First-principles data

crystal	space group	system	theory	result
SrCaPBr	P4/mmm	-	hybrid DFT (HSE06)	calculated band gap 0.53 eV
1T-PtSe2	P-3m1	sheet, 2 layers	DFT (r2SCAN)	ionization energy 5.26 eV
orthorhombic ordered Zr$_{0.5}$Ti$_{0.5}$Si	Pmn2$_1$, no. 31	neutral Si interstitial (Si$_{\mathrm{i}}$), 32-atom host supercell, chemical potentials taken from the elemental phases	DFT-PBE	defect formation energy 3.51 eV
(11$\bar{2}$0)-oriented rhombohedral SrLi$_4$CTe surface	R3m, no. 160	d$_{slab}$ = 10.6 Å	DFT-PBE	mean distance to the nearest neighbour 2.351 Å; distance between the film's outermost nuclei 10.77 Å; shortest distance between two atoms 2.011 Å